DFT results

| Formula | Symmetry | System | Theory | Remark | Result |
|---|---|---|---|---|---|
| monoclinic Al7Co2Fe5 | P2/m | - | DFT (r2SCAN) | - | shear modulus 98 GPa; Young's modulus 241 GPa |
| hexagonal ordered Sr0.5Ca0.5AuAs | P-6m2 | (11-28) face | r2SCAN+rVV10 | - | ionization energy 3.8 eV |
| MnFeF5 | Pnma | (101) surface | r2SCAN+U | perhaps lowered by a distortion | surface energy 0.4 J/m2 |
| trigonal Ge2TaSe4 | P-3m1 | - | r2SCAN+rVV10 | - | volume 23 Å³/atom |